DFT results

| formula | symmetry | case | method | remark | electron work function [eV] |
|---|---|---|---|---|---|
| SnPt | - | (10-10) slab, ca. 7 Å thick, outermost tin exchanged for germanium | DFT-LDA | doubtful | 4.82 |
| rutile-type OsO2 | - | (0 0 1) surface plane, 9.6 Å thick layer | DFT-LDA | - | 4.48 |
| 2H-NbS2 | - | two-dimensional crystal, 1-layer | PBE+D3(BJ) | - | 6.03 |
| orthorhombic TaGeSi | #43 | (0 1 0) surface plane, 6.5 Å thick layer | DFT (PBE) | - | 4.44 |